Computed values

## reaction Ir(C2H4)2(acac)* → Ir(C2H4)2* + acac* on Ir(211) precovered with 2.2 Si per nm², 1.82 nm² cell, acac: acetylacetonate
RPBE//rev-vdW-DF2 results
remark: an adsorbed state may be short-lived
activation barrier from the adsorbed reactant: 0.29 eV